Crystal & Symmetry & System & Method & Remark & Result \\
\hline
cubic yttrium sesquioxide & - & Al incorporated on the Y sublattice neighboring F incorporated on the O sublattice, charge 0, C1 symmetry, atom: the defect's F, with 3 Y and 1 O as neighbours & r²SCAN & - & on-site IFC along the stiffest principal axis (rest of the lattice fixed) 11.0 eV/Å²; on-site IFC (intermediate axis, other atoms fixed) 5.20 eV/Å²; smallest eigenvalue of the on-site force-constant matrix with all other atoms held fixed 2.94 eV/Å² \\
wurtzite gallium mononitride & #186 & Cd incorporated on the Ga sublattice neighboring S incorporated on the N sublattice, charge 0, Cs symmetry, atom: the defect's S, with 3 Ga and 1 Cd as neighbours & r²SCAN & - & on-site IFC along the stiffest principal axis (rest of the lattice fixed) 18.5 eV/Å²; on-site IFC (intermediate axis, other atoms fixed) 18.2 eV/Å²; smallest eigenvalue of the on-site force-constant matrix with all other atoms held fixed 14.4 eV/Å² \\
MgO & Fm-3m & Al on Mg's site next to B on Mg's site, charge +2, Cs symmetry, atom: the defect's Al, with 6 O as neighbours & r²SCAN & - & on-site IFC along the stiffest principal axis (rest of the lattice fixed) 17.4 eV/Å²; on-site IFC (intermediate axis, other atoms fixed) 16.9 eV/Å²; smallest eigenvalue of the on-site force-constant matrix with all other atoms held fixed 14.5 eV/Å² \\
2H-WS2 & P63/mmc & C on S's site next to Mo on W's site, 2H polytype, at the measured lattice, charge 0, Cs symmetry, atom: the defect's C, with 2 W and 1 Mo as neighbours & r²SCAN & - & on-site IFC along the stiffest principal axis (rest of the lattice fixed) 18.9 eV/Å²; on-site IFC (intermediate axis, other atoms fixed) 17.4 eV/Å²; smallest eigenvalue of the on-site force-constant matrix with all other atoms held fixed 16.1 eV/Å² \\
wurtzite zinc monoxide & - & Ag incorporated on the Zn sublattice neighboring Si incorporated on the Zn sublattice, charge +1, C1 symmetry, atom: the defect's Si, with 4 O as neighbours & r²SCAN & - & on-site IFC along the stiffest principal axis (rest of the lattice fixed) 44.3 eV/Å²; on-site IFC (intermediate axis, other atoms fixed) 37.9 eV/Å²; smallest eigenvalue of the on-site force-constant matrix with all other atoms held fixed 37.3 eV/Å² \\
cubic scandium sesquioxide & - & O vacancy neighboring a H interstitial, charge +1, C1 symmetry, atom: the defect's H, with 4 Sc and 4 O as neighbours & r²SCAN & the H fills the vacancy & on-site IFC along the stiffest principal axis (rest of the lattice fixed) 4.81 eV/Å²; on-site IFC (intermediate axis, other atoms fixed) 3.30 eV/Å²; smallest eigenvalue of the on-site force-constant matrix with all other atoms held fixed 2.70 eV/Å²; harmonic zero-point energy difference (H minus D) 53 meV \\
diamond-cubic germanium & - & substitutional Al neighboring substitutional P, at the measured lattice, charge 0, C3v symmetry, atom: the defect's Al, with 1 P and 3 Ge as neighbours & r²SCAN & - & on-site IFC along the stiffest principal axis (rest of the lattice fixed) 11.1 eV/Å²; on-site IFC (intermediate axis, other atoms fixed) 11.1 eV/Å²; smallest eigenvalue of the on-site force-constant matrix with all other atoms held fixed 9.73 eV/Å² \\
4H-SiC & P63mc & Be on Si's site next to interstitial F, 4H polytype, charge -1, C1 symmetry, atom: the defect's Be, with 1 F and 3 C as neighbours & r²SCAN & - & on-site IFC along the stiffest principal axis (rest of the lattice fixed) 19.1 eV/Å²; on-site IFC (intermediate axis, other atoms fixed) 12.0 eV/Å²; smallest eigenvalue of the on-site force-constant matrix with all other atoms held fixed 9.70 eV/Å² \\
2H-aluminium nitride & - & Li incorporated on the Al sublattice neighboring a H interstitial, charge +1, Cs symmetry, atom: the defect's Li, with 1 H, 4 N and 3 Al as neighbours & r²SCAN & the ground state's spin is unsure & on-site IFC along the stiffest principal axis (rest of the lattice fixed) 6.93 eV/Å²; on-site IFC (intermediate axis, other atoms fixed) 5.79 eV/Å²; smallest eigenvalue of the on-site force-constant matrix with all other atoms held fixed 4.37 eV/Å² \\
HfZrO4 & Pc & C on O's site next to Mg on Hf's site, polar orthorhombic phase, Hf and Zr in alternate (001) planes, charge -1, at a 3-fold site of O, C1 symmetry, atom: the defect's C, with 1 O, 1 Hf, 1 Mg and 2 Zr as neighbours & r²SCAN & - & on-site IFC along the stiffest principal axis (rest of the lattice fixed) 29.7 eV/Å²; on-site IFC (intermediate axis, other atoms fixed) 13.0 eV/Å²; smallest eigenvalue of the on-site force-constant matrix with all other atoms held fixed 8.21 eV/Å² \\
ferroelectric orthorhombic hafnium(IV) oxide & - & Sc incorporated on the Hf sublattice neighboring a H interstitial, charge -2, C1 symmetry, atom: the defect's H, with 2 Hf and 5 O as neighbours & r²SCAN & - & on-site IFC along the stiffest principal axis (rest of the lattice fixed) 8.95 eV/Å²; on-site IFC (intermediate axis, other atoms fixed) 6.77 eV/Å²; smallest eigenvalue of the on-site force-constant matrix with all other atoms held fixed 4.19 eV/Å²; harmonic zero-point energy difference (H minus D) 71 meV \\
monoclinic ZrO2 & P21/c & N on O's site next to Si on Zr's site, charge +2, at a 3-fold site of O, C1 symmetry, atom: the defect's Si, with 4 O and 1 N as neighbours & r²SCAN & - & on-site IFC along the stiffest principal axis (rest of the lattice fixed) 34.8 eV/Å²; on-site IFC (intermediate axis, other atoms fixed) 30.1 eV/Å²; smallest eigenvalue of the on-site force-constant matrix with all other atoms held fixed 29.5 eV/Å² \\